Simulation summary

crystal & symmetry & case & method & remark & DOS within ~0.4 eV of EF [states/eV per atom] \\
\hline
Au5Sb & R32 & tin dopant on an antimony site (Sn_{Sb}), 1 in 4 & DFT-LDA & doubtful & 0.285 \\
AsGa3PSb & P3m1 & - & PBE+D3(BJ) & - & 0.044 \\